DFT results

[SOGGA] FeIr2Pd (R3m), (11-20) surface, 8.1 Å film: net spin moment = 0.7 μB/atom
[DFT-HSE06] FePt4Pd4 (I4/mmm), (110) surface, 5.8 Å film: net spin moment = 0.8 μB/atom
[DFT-PBEsol] VAlO3 (#12): net spin moment = 0.4 μB/atom
[EV93] hexagonal cesium vanadium trichloride (#194), (11-20) surface plane, 10.8 Å thick film (remark: not the ground state): net spin moment = 0.6 μB/atom